Calculated properties

[r2SCAN] Si vacancy with added 4 H near the interface of HfO2/SiO2 on Si0.75Ge0.25(001) strained to Si, 3.1 Å deep in Si0.75Ge0.25, from interface 1 at its top (001) face bordering SiO2 (remark: one site in one model; shallow levels aren't counted): stable charge state q for EF anywhere in the Si0.75Ge0.25 band gap = 0.00 e